Simulation summary

Crystal & Symmetry & System & Functional & Remark & Result \\
\hline
wurtzite AlN & P6$_{3}$mc, No. 186 & V$_\text{Al}$-S$_\text{N}$, in its lowest form at each charge & HSE06 & not checked against measurements & lowest principal value of the elastic dipole (positive if it expands the crystal) (charge 0) 10.4 eV; middle principal value of the elastic dipole (positive if it expands the crystal) (charge 0) 14.5 eV; highest principal value of the elastic dipole (positive if it expands the crystal) (charge 0) 17.2 eV \\
Si-I & - & Se$_\text{Si}$-Sb$_\text{Si}$, in its lowest form at each charge & HSE06 & the pair may not be bound & lowest principal value of the elastic dipole (positive if it expands the crystal) (charge +2, Fermi level at the valence band top) 8.6 eV; middle principal value of the elastic dipole (positive if it expands the crystal) (charge +2, Fermi level at the valence band top) 8.6 eV; highest principal value of the elastic dipole (positive if it expands the crystal) (charge +2, Fermi level at the valence band top) 15.8 eV \\
α-Al$_{2}$O$_{3}$ & - & Zn$_\text{Al}$-Zn$_\text{Al}$, in its lowest form at each charge & r2SCAN & the spin is unsure; the supercell may bias an open shell's anisotropy; not checked against measurements & lowest principal value of the elastic dipole (positive if it expands the crystal) (charge +1, Fermi level at the valence band top) 9.3 eV; middle principal value of the elastic dipole (positive if it expands the crystal) (charge +1, Fermi level at the valence band top) 11.5 eV; highest principal value of the elastic dipole (positive if it expands the crystal) (charge +1, Fermi level at the valence band top) 17.7 eV \\
hafnon (HfSiO$_{4}$) & - & Ti$_\text{Hf}$-N$_\text{O}$, in its lowest form at each charge & r2SCAN & not checked against measurements & lowest principal value of the elastic dipole (positive if it expands the crystal) (charge +1, Fermi level at the valence band top) -9.6 eV; middle principal value of the elastic dipole (positive if it expands the crystal) (charge +1, Fermi level at the valence band top) -3.4 eV; highest principal value of the elastic dipole (positive if it expands the crystal) (charge +1, Fermi level at the valence band top) 1.1 eV \\
wurtzite GaN & P6$_{3}$mc, No. 186 & V$_\text{N}$-Ca$_\text{Ga}$, in its lowest form at each charge & DD-r²SCAN & not checked against measurements & lowest principal value of the elastic dipole (positive if it expands the crystal) (charge +2, Fermi level at the valence band top) 12.0 eV; middle principal value of the elastic dipole (positive if it expands the crystal) (charge +2, Fermi level at the valence band top) 21.8 eV; highest principal value of the elastic dipole (positive if it expands the crystal) (charge +2, Fermi level at the valence band top) 22.5 eV \\
monoclinic HfO2 & P21/c & In on Hf's site next to Nb on Hf's site, in its lowest form at each charge & r2SCAN & the supercell may bias an open shell's anisotropy; not checked against measurements & lowest principal value of the elastic dipole (positive if it expands the crystal) (charge -1, Fermi level at the valence band top) 0.7 eV; middle principal value of the elastic dipole (positive if it expands the crystal) (charge -1, Fermi level at the valence band top) 3.2 eV; highest principal value of the elastic dipole (positive if it expands the crystal) (charge -1, Fermi level at the valence band top) 6.0 eV \\
hexagonal La$_{2}$O$_{3}$ & P$\bar{3}$m1, No. 164 & O$_\text{i}$-Ge$_\text{La}$, in its lowest form at each charge & DD-r²SCAN & not checked against measurements & lowest principal value of the elastic dipole (positive if it expands the crystal) (charge -1, Fermi level at the valence band top) -0.5 eV; middle principal value of the elastic dipole (positive if it expands the crystal) (charge -1, Fermi level at the valence band top) 0.0 eV; highest principal value of the elastic dipole (positive if it expands the crystal) (charge -1, Fermi level at the valence band top) 8.4 eV \\
cubic Y$_{2}$O$_{3}$ & Ia$\bar{3}$, No. 206 & V$_\text{Y}$-Be$_\text{Y}$, in the lowest form on its migration path & r2SCAN & the pair may not be bound; a rival form or path lies close; not checked against measurements & lowest principal value of the elastic dipole (positive if it expands the crystal) (charge -4, Fermi level at the valence band top) -1.4 eV; middle principal value of the elastic dipole (positive if it expands the crystal) (charge -4, Fermi level at the valence band top) 4.4 eV; highest principal value of the elastic dipole (positive if it expands the crystal) (charge -4, Fermi level at the valence band top) 22.6 eV \\
diamond-cubic Ge & Fd$\bar{3}$m, No. 227 & Sb$_\text{Ge}$-S$_\text{Ge}$, in its lowest form at each charge & r2SCAN & - & lowest principal value of the elastic dipole (positive if it expands the crystal) (charge +1, Fermi level at the valence band top) 2.0 eV; middle principal value of the elastic dipole (positive if it expands the crystal) (charge +1, Fermi level at the valence band top) 2.0 eV; highest principal value of the elastic dipole (positive if it expands the crystal) (charge +1, Fermi level at the valence band top) 13.7 eV \\
ZrHfO$_{4}$ & Pc, No. 7 & Y$_\text{Zr}$-Ga$_\text{Hf}$, an ordered alloy, in its lowest form at each charge & DD-r²SCAN & not checked against measurements & lowest principal value of the elastic dipole (positive if it expands the crystal) (charge 0) 5.8 eV; middle principal value of the elastic dipole (positive if it expands the crystal) (charge 0) 13.7 eV; highest principal value of the elastic dipole (positive if it expands the crystal) (charge 0) 16.3 eV \\
WC-type TaN & - & V$_\text{N}$-C$_\text{N}$, in the lowest form on its migration path & r2SCAN & a rival form or path lies close; not checked against measurements & lowest principal value of the elastic dipole (positive if it expands the crystal) 0.2 eV; middle principal value of the elastic dipole (positive if it expands the crystal) 1.8 eV; highest principal value of the elastic dipole (positive if it expands the crystal) 5.9 eV \\
zinc-blende BAs & - & V$_\text{B}$-Be$_\text{B}$, in its lowest form at each charge & HSE06 & the spin is unsure; not checked against measurements & lowest principal value of the elastic dipole (positive if it expands the crystal) (charge 0) -8.4 eV; middle principal value of the elastic dipole (positive if it expands the crystal) (charge 0) 2.9 eV; highest principal value of the elastic dipole (positive if it expands the crystal) (charge 0) 14.2 eV \\
C & Fd$\bar{3}$m, No. 227 & Mg$_\text{C}$-Al$_\text{C}$, in its lowest form at each charge & DD-r²SCAN & - & lowest principal value of the elastic dipole (positive if it expands the crystal) (charge -1, Fermi level at the valence band top) 16.1 eV; middle principal value of the elastic dipole (positive if it expands the crystal) (charge -1, Fermi level at the valence band top) 64.7 eV; highest principal value of the elastic dipole (positive if it expands the crystal) (charge -1, Fermi level at the valence band top) 64.7 eV \\
rhombohedral perovskite AlLaO$_{3}$ & - & N$_\text{O}$-Mg$_\text{Al}$, in its lowest form at each charge & HSE06 & rough, as the host's stress is far from linear; the supercell may bias an open shell's anisotropy; not checked against measurements & lowest principal value of the elastic dipole (positive if it expands the crystal) (charge +3, Fermi level at the valence band top) 8.1 eV; middle principal value of the elastic dipole (positive if it expands the crystal) (charge +3, Fermi level at the valence band top) 23.5 eV; highest principal value of the elastic dipole (positive if it expands the crystal) (charge +3, Fermi level at the valence band top) 38.1 eV \\
β-Ga$_{2}$O$_{3}$ & - & Zn$_\text{Ga}$-Si$_\text{Ga}$, in its lowest form at each charge & DD-r²SCAN & not checked against measurements & lowest principal value of the elastic dipole (positive if it expands the crystal) (charge 0) -3.9 eV; middle principal value of the elastic dipole (positive if it expands the crystal) (charge 0) -2.5 eV; highest principal value of the elastic dipole (positive if it expands the crystal) (charge 0) -2.0 eV \\
4H-SiC & P6$_{3}$mc, No. 186 & B$_\text{C}$-As$_\text{Si}$, in its lowest form at each charge & HSE06 & not checked against measurements & lowest principal value of the elastic dipole (positive if it expands the crystal) (charge 0) 9.1 eV; middle principal value of the elastic dipole (positive if it expands the crystal) (charge 0) 9.8 eV; highest principal value of the elastic dipole (positive if it expands the crystal) (charge 0) 10.0 eV \\